DFT results

According to r²SCAN+rVV10, Ag₆SnTe₄ [Fmm2, no. 42] has a band center ε_5s − EF of occupied Te states of -11.65 eV, a 5p orbital population per Te atom (occupied states) of 4.6 and a band center ε_5p − EF of occupied Te states of -3.11 eV.
According to r²SCAN+rVV10, SnSbAs [P3m1, no. 156] has a band center ε_5p − EF of occupied Sb states of -3.28 eV, a 4s orbital population per As atom (occupied states) of 1.8, a band center ε_4s − EF of occupied As states of -10.88 eV, a 4p orbital population per As atom (occupied states) of 3.4 and a band center ε_4p − EF of occupied As states of -3.53 eV.
At the r²SCAN+rVV10 level, Ba₂YMgTe₅ [Cmc2₁, no. 36] shows a band center ε_5p − EF of occupied Te states of -1.43 eV.
At the r²SCAN+rVV10 level, TaNb₂Se₄S₂ [Cm, no. 8] shows a band center ε_3p − EF of occupied S states of -3.38 eV.
According to r²SCAN+rVV10, Y4Sb2AsTe [P2/m] has a band center ε_4s − EF of occupied As states of -11.15 eV, a 4p orbital population per As atom (occupied states) of 4.0, a band center ε_4p − EF of occupied As states of -3.04 eV, a 5s orbital population per Te atom (occupied states) of 1.6, a band center ε_5s − EF of occupied Te states of -12.72 eV and a 5p orbital population per Te atom (occupied states) of 4.5.
According to DFT (r2SCAN), Zr₂V₄Ge₃C₃ [C2/c, no. 15] has a band center ε_4p − EF of occupied Ge states of -3.82 eV, a 2p orbital population per C atom (occupied states) of 3.3 and a band center ε_2p − EF of occupied C states of -4.22 eV.
At the r²SCAN+rVV10 level, La₆Ge₂SbSe₃ [C2/m, no. 12] shows a band center ε_4p − EF of occupied Ge states of -1.18 eV, a 5s orbital population per Sb atom (occupied states) of 1.4, a band center ε_5s − EF of occupied Sb states of -9.03 eV, a 5p orbital population per Sb atom (occupied states) of 3.7, a band center ε_5p − EF of occupied Sb states of -2.15 eV and a 4p orbital population per Se atom (occupied states) of 4.6.
According to DFT (r2SCAN), CuIn₂SeS₃ [P1, no. 1] has a band center ε_4p − EF of occupied Se states of -2.41 eV, a 3p orbital population per S atom (occupied states) of 4.7 and a band center ε_3p − EF of occupied S states of -2.62 eV.
At the r²SCAN+rVV10 level, Y5Bi4Te [Immm] shows a band center ε_5s − EF of occupied Te states of -12.68 eV, a 5p orbital population per Te atom (occupied states) of 4.6 and a band center ε_5p − EF of occupied Te states of -4.38 eV.
According to r²SCAN+rVV10, RhGeTe₄ [C2/m, no. 12] has a band center ε_5s − EF of occupied Te states of -11.42 eV, a 5p orbital population per Te atom (occupied states) of 4.1 and a band center ε_5p − EF of occupied Te states of -3.16 eV.
According to DFT (r2SCAN), LaAuAs₂ [P4/nmm, no. 129] has a band center ε_4s − EF of occupied As states of -10.54 eV, a 4p orbital population per As atom (occupied states) of 3.6 and a band center ε_4p − EF of occupied As states of -2.59 eV.
According to DFT (r2SCAN), TlNi₂S₂ [I4/mmm, no. 139] has a band center ε_3p − EF of occupied S states of -4.51 eV.
According to r²SCAN+rVV10, La₆Ge₂BiSe₃ [C2/m, no. 12] has a band center ε_4p − EF of occupied Ge states of -1.20 eV, a 6s orbital population per Bi atom (occupied states) of 1.5, a band center ε_6s − EF of occupied Bi states of -10.62 eV, a 6p orbital population per Bi atom (occupied states) of 3.6, a band center ε_6p − EF of occupied Bi states of -2.05 eV and a 4p orbital population per Se atom (occupied states) of 4.6.
According to DFT (r2SCAN), NaRhUSe₃ [Cmcm, no. 63] has a band center ε_4p − EF of occupied Se states of -3.22 eV.
At the r²SCAN+rVV10 level, PrTe2Se [Cmcm] shows a band center ε_4p − EF of occupied Se states of -2.72 eV.
At the r²SCAN+U+rVV10 level, Ag₂PbCuBr₆ [P1, no. 1] shows a band center ε_3d − EF of occupied Cu states of -3.24 eV, a 4p orbital population per Br atom (occupied states) of 5.5 and a band center ε_4p − EF of occupied Br states of -2.65 eV.
At the r²SCAN+rVV10 level, CsCe₂S₆ [Amm2, no. 38] shows a band center ε_3p − EF of occupied S states of -3.18 eV.
At the r²SCAN+rVV10 level, La₂MgCBi [P4/mmm, no. 123] shows a band center ε_6s − EF of occupied Bi states of -11.16 eV, a 6p orbital population per Bi atom (occupied states) of 3.7 and a band center ε_6p − EF of occupied Bi states of -2.74 eV.
At the DFT (r2SCAN) level, Ag₃GeSe₂S₂ [C2, no. 5] shows a band center ε_4p − EF of occupied Se states of -2.70 eV, a 3p orbital population per S atom (occupied states) of 4.7 and a band center ε_3p − EF of occupied S states of -3.16 eV.
At the DFT (r2SCAN) level, Y₄Cu₅As₈ [Amm2, no. 38] shows a band center ε_4p − EF of occupied As states of -3.68 eV.
At the r²SCAN+rVV10 level, In₄BiTe₂ [I4₁/amd, no. 141] shows a band center ε_6p − EF of occupied Bi states of -2.88 eV, a 5s orbital population per Te atom (occupied states) of 1.7, a band center ε_5s − EF of occupied Te states of -11.50 eV, a 5p orbital population per Te atom (occupied states) of 4.2 and a band center ε_5p − EF of occupied Te states of -3.15 eV.
According to DFT (r2SCAN), TbCuAs₂ [P4/nmm, no. 129] has a band center ε_4p − EF of occupied As states of -3.26 eV.
According to r²SCAN+rVV10, La₈P₃Te₄Se [R3̄m, no. 166] has a band center ε_5s − EF of occupied Te states of -11.85 eV, a 5p orbital population per Te atom (occupied states) of 4.4, a band center ε_5p − EF of occupied Te states of -3.53 eV, a 4p orbital population per Se atom (occupied states) of 4.4 and a band center ε_4p − EF of occupied Se states of -4.32 eV.
According to r²SCAN+rVV10, La₂SbTe [Pmmn, no. 59] has a band center ε_5p − EF of occupied Sb states of -2.44 eV, a 5s orbital population per Te atom (occupied states) of 1.6, a band center ε_5s − EF of occupied Te states of -12.14 eV, a 5p orbital population per Te atom (occupied states) of 4.4 and a band center ε_5p − EF of occupied Te states of -3.90 eV.